| crystal | symmetry | case | functional | result |
|---|---|---|---|---|
| ordered Sn0.1Si0.4Ge0.5 | I-4 | +0.8% axial strain in the [001] direction | r2SCAN | V/N 22.6 A^3/atom |
| CdI2 | - | sheet | HSE06@PBE | ionization potential (IP) 6.95 eV |
| Bi2InSbTe6 | - | sheet, +0.5% in-plane biaxial strain | HSE03 | computed direct gap Eg,dir 1.140 eV |
| ordered Mg0.75Zn0.25O | R-3m | (10-10) biaxial strain, ε = -0.75% | optB88-vdW | V/N 9.7 A^3/atom |